r2SCAN-D4//ωB97X-D3(BJ) predicts that the gas-phase dissociation Mo(NtBu)Br2 → Mo(NtBu)Br + Br (remark: not checked against measurements) has a bond cleavage energy at 0 K of 3.70 eV.

B2GP-PLYP-D3(BJ)//ωB97X-D3(BJ) gives the gas-phase dissociation Co(CO)(NO)(CNMe) → Co(CO)(CNMe) + NO (CNMe: methyl isocyanide) (remark: not checked against measurements; the double hybrid and the other functionals disagree; spin-contaminated) a bond cleavage energy at 0 K of 0.61 eV.